DFT results

* Langmuir–Hinshelwood step cyclo[C(CH(CH3)2)CH(O)CHC(CH2)CHCH](a) + O(a) → cyclo[C(C(CH3)2)CH(O)CHC(CH2)CHCH](a) + OH(a) over Ru(0001): harmonic transition-state theory on rev-vdW-DF2 (remark: this method missed its lab check on barriers) log10 of the forward reaction rate per site in s⁻¹ at unit coverages and 200 °C -3.3, log10 of the forward reaction rate per site in s⁻¹ at unit coverages and 300 °C -0.4, log10 of the forward reaction rate per site in s⁻¹ at unit coverages and 400 °C 1.7, log10(k_rev/s⁻¹) at 300 °C, per site at unit coverages 5.3